r²SCAN run on rhombohedral BaNi3Mn4O12 in R-3 finished: calculated Eg sampled on the k-grid (possibly larger than the full-zone gap, set to 0 when less than 0.1 eV) = 0.00 eV
r²SCAN run on BiFe7O12 in Cm finished: calculated Eg sampled on the k-grid (possibly larger than the full-zone gap, set to 0 when less than 0.1 eV) = 0.67 eV
PBE+U run on Eu5Nb4O15 in P-3m1 finished: calculated Eg sampled on the k-grid (possibly larger than the full-zone gap, set to 0 when less than 0.1 eV) = 0.74 eV
PBE+U run on orthorhombic CsMnCoF5 in Imma finished: calculated Eg sampled on the k-grid (possibly larger than the full-zone gap, set to 0 when less than 0.1 eV) = 1.74 eV
r²SCAN run on monoclinic NaNi2P2O8 in P21/c finished: calculated Eg sampled on the k-grid (possibly larger than the full-zone gap, set to 0 when less than 0.1 eV) = 0.00 eV
PBE+U run on cubic Cr3SbF12 in Im-3m finished: calculated Eg sampled on the k-grid (possibly larger than the full-zone gap, set to 0 when less than 0.1 eV) = 1.51 eV
PBE+U run on monoclinic KNiFeF6 in C2/c finished: calculated Eg sampled on the k-grid (possibly larger than the full-zone gap, set to 0 when less than 0.1 eV) = 3.29 eV
r²SCAN run on rhombohedral BiMnAl2O6 in R3 finished: calculated Eg sampled on the k-grid (possibly larger than the full-zone gap, set to 0 when less than 0.1 eV) = 0.00 eV